r2SCAN+U gives KCuCr₂O₈ in C2/m a computed band gap Eg of 0.90 eV.
r2SCAN+rVV10 predicts that NaLiCo₃S₄ in P3m1 has a largest site-resolved magnetic moment of 2.28 μB, a spontaneous magnetization of 0.00 T and a FM stabilisation energy against the most favourable competing order of -131 meV per magnetic atom.
HSE06 predicts that Cu₃PS₄ in I4̄2m has an E_form of -0.40 eV per atom.
r²SCAN gives Fe₄Ni₅Ge₃ in P4/mmm a shear modulus of 66 GPa and an elastic modulus (E) of 177 GPa.
r2SCAN+U predicts that Ba₂CoSi₂O₇ in C2/c has a volumetric mass density of 4.64 g/cm3 and a decomposition energy (negative if stable) of -21 meV atom⁻¹.
r²SCAN predicts that NaVSb in Pmma has a largest site-resolved magnetic moment of 2.35 μB, a spontaneous magnetization of 0.00 T, an abs(P(EF)) of 0.0 % and a FM stabilisation energy against the most favourable competing order of -12 meV per magnetic atom.
r²SCAN predicts that V4C3 in R-3m has a shear modulus of 165.7 GPa and an elastic modulus (E) of 413 GPa.
PBE gives orthorhombic PtSi a net magnetic moment μ of 0.00 μB per atom.
r2SCAN+rVV10 predicts that K₂Mg(CO₃)₂ in P6₃mc has a volumetric mass density of 2.76 g/cm3, a decomposition energy (negative if stable) of 25 meV atom⁻¹ and an atomization energy per atom of 5.37 eV per atom. Measurements on K2Mg(CO3)2 (R-3m) find a density of 2.671 g/cm³ (single crystal).
PBE predicts that MnBe2 in Fd-3m has an average volume per atom of 8.6 Å³/atom.
r²SCAN gives InAlSb₂ in P4̄m2 a volumetric mass density of 4.98 g/cm3, a decomposition energy (negative if stable) of 9 meV atom⁻¹ and an atomization energy per atom of 3.02 eV per atom.
PBE gives rhombohedral NiF3 in R-3c a net magnetic moment μ of 0.25 μB per atom.
an optimally tuned hybrid (PBE-based) gives LiAl(CO3)2 in R-3 a computed energy difference ΔEg between the smallest direct and fundamental band gaps using the optimally tuned (OT) hybrid of 0.56 eV, an optimally tuned αSR of 36.2 % and a mean-square spread of the Wannier orbital chosen for optimal tuning of 1.63 Å².
r²SCAN predicts that CsLiThSe₃ in Cmcm has an average volume per atom of 32.1 Å³/atom.
HSE06 gives CsPaF₆ in P3̄1c a computed direct band gap of 6.81 eV.
r2SCAN+U gives PbFeO2F in P4mm an E_form of -1.85 eV per atom.
r²SCAN predicts that Sc2FeGa8 in P4/mmm has a volumetric mass density of 6.48 g/cm3, a decomposition energy (negative if stable) of 3 meV atom⁻¹, an atomization energy per atom of 3.63 eV per atom and a total DOS at the Fermi energy of 0.30 per eV per atom.
r²SCAN predicts that Pd₂Cu₄Sn in P4/nmm has a volumetric mass density of 9.78 g/cm3, an atomization energy per atom of 4.01 eV per atom and a total DOS at the Fermi energy of 0.244 per eV per atom.
PBE predicts that Sr₂CrO₃ in Immm has a largest site-resolved magnetic moment of 2.56 μB, a spontaneous magnetization of 0.00 T and a FM stabilisation energy against the most favourable competing order of -152 meV per magnetic atom.
PBEsol gives Pb2HgF6 in P21/c a volumetric mass density of 8.21 g/cm3.
r²SCAN gives NaBiS₂ in I4₁/amd an E_form of -0.85 eV per atom.
HSE06+D3 predicts that CsAgCl₃ in I4/mmm has a net magnetic moment μ of 0.00 μB per atom.
PBEsol gives Mg₂Ni₆B in Fm3̄m an average volume per atom of 11.1 Å³/atom.
PBE predicts that La₃Co₂Ta₂O₁₂ in P1 has a net magnetic moment μ of 0.00 μB per atom.